ferroelectric LiTaO3 (space group R3c), Hf on Li's site
functional: r2SCAN with HSE06 band edges
remark: further charges may be stable
no. of unpaired e⁻ (charge +3): 0.00
no. of unpaired e⁻ (charge +2): 1